Calculations on CH₃CHCHC(a) → CH₃CCHC(a) + H(a) on the Rh(100) facet with RPBE//rev-vdW-DF2 yield a transition-state energy relative to the adsorbed reactant of 0.92 eV.
Calculations on the reaction Ir(MeCp)(cod)* → Ir(cyclo[CCH2CH2CHCHCH2CH2CH])(MeCp)* + H* on Ir(211) precovered with 7.7 CO per nm² (1.82 nm² cell, cod: 1,5-cyclooctadiene) with r2SCAN+rVV10//rev-vdW-DF2 (remark: the same calculation in rev-vdW-DF2 missed its lab check on clean surfaces' barriers) yield a transition-state energy relative to the adsorbed reactant of 0.77 eV and an apparent activation barrier, referenced to the gas-phase reactant of -1.09 eV.